[r2SCAN+U] FeAsO3 (C2/m): elastic shear modulus = 7 GPa, Young's modulus (Y) = 20 GPa
[r2SCAN+rVV10] CuMg12Zn2MoTe16 (No. 121): calculated density = 4.24 g cm⁻³, energy relative to competing phases = 108 meV per atom, cohesive energy (E_coh) = 3.11 eV atom⁻¹
[r2SCAN meta-GGA] ScGeV2N2 (No. 194): calculated density = 5.82 g cm⁻³, energy relative to competing phases = 44 meV per atom, cohesive energy (E_coh) = 5.73 eV atom⁻¹, electronic density of states at the Fermi level N(EF) = 0.57 per eV per atom
[r2SCAN meta-GGA] Ba2La2Cu5Au (No. 164): calculated density = 6.51 g cm⁻³, energy relative to competing phases = 37 meV per atom, cohesive energy (E_coh) = 3.74 eV atom⁻¹, electronic density of states at the Fermi level N(EF) = 0.70 per eV per atom
[GGA-PBEsol] Ru2ZnSn(331) surface (No. 225) (remark: perhaps lowered by a distortion): E_surf = 2.01 J/m^2
[HSE06 hybrid DFT] Na2Ba4Ca3MgB6N12 (No. 8): computed band gap with SOC = 3.48 eV
[r2SCAN meta-GGA] Pt4Si (I41/amd), (116) surface: E_surf = 1.65 J/m^2
[r2SCAN+rVV10] Na2Sr3LaCuZn4GeSi4 (No. 160): calculated density = 4.43 g cm⁻³, cohesive energy (E_coh) = 3.36 eV atom⁻¹, electronic density of states at the Fermi level N(EF) = 0.213 per eV per atom
[GGA-PBEsol] Ta3AsS6 (No. 193): computed electronic band gap = 0.00 eV
[r2SCAN meta-GGA] V3Ni9Cu2 (Cmmm): compression modulus = 222 GPa
[r2SCAN meta-GGA] NiAu7(111) surface (No. 225) (remark: on the NiAu3 side of (111), with the saddle 0.22 eV below the gas): energy barrier for dissociating gaseous H2 on the surface (r²SCAN) = 0 eV
[r2SCAN meta-GGA] SrGeSF (R-3m): net magnetic moment μ = 0.00 μB/atom